First-principles data

The point defect V_O^{0} (next to 2 Cd, 1 Mg and 1 Sn) in SnCdMg2O4 (Pm, #6) (relative to the pure elements, supercell of 32 atoms) was studied in r2SCAN+D3(BJ) (remark: doubtful: it includes the strain energy of another functional's geometry), where its defect formation energy equals 4.17 eV.